Calculations on Rb4Ag3Cl10 [I4/mmm, No. 139] with r²SCAN+rVV10 yield a reflectance at 450 nm of 2 %, a reflectance at 550 nm of 8 %, a reflectance at 633 nm of 23 % and a reflectance at 650 nm of 28 %.
With r²SCAN+rVV10, we obtain for Ra3Mg2As4 [C2/m, No. 12] a Bader partial charge averaged over Ra sites of 1.34 e, a Bader partial charge averaged over Mg sites of 1.55 e and a Bader partial charge averaged over As sites of -1.78 e.
Calculations on Ba2TbRuO6 [Fm-3m, No. 225] with r²SCAN (remark: 4f levels left out) yield an energy above the ground-state hull of 0.0 meV atom⁻¹, a density ρ of 7.13 g/cm³ and a total magnetic moment without the 4f contribution of 0.00 μB per formula unit.
Calculations on Pt7AuBi2Sb2 [I4/mmm] with r²SCAN yield a ΔE_f of -0.2 eV per atom.
Calculations on C15H16O4S [P-1, No. 2] with r²SCAN+rVV10 yield an energy above the ground-state hull of 205 meV atom⁻¹, an E_coh per atom of 4.87 eV per atom and a density ρ of 1.46 g/cm³.
With r²SCAN+rVV10, we obtain for La12Co5Ni [C2/m, No. 12] a bare plasma frequency ω_pl of 2.90 eV, an rms Fermi velocity ⟨v_F²⟩^(1/2) of 3.24 ×10⁵ m/s, an interconnect figure of merit ρλ of 20.4 ×10⁻¹⁶ Ω m², an ω_p,min of 2.20 eV, a maximum plasma energy ħω_p of 3.28 eV and a ρ × λ (best axis) of 16.7 ×10⁻¹⁶ Ω m².
Calculations on Pt8Zn2Al [C2/m, No. 12] with r²SCAN yield a NN Pt–Zn separation of 2.63 Å and a NN Pt–Al separation of 2.64 Å.
Calculations on CsBiUO6 [Imma, No. 74] with r²SCAN yield a ⟨V_Bader⟩(Cs) of 41.0 Å^3, a ⟨V_Bader⟩(Bi) of 12.7 Å^3, a ⟨V_Bader⟩(U) of 14.2 Å^3 and a ⟨V_Bader⟩(O) of 16.7 Å^3.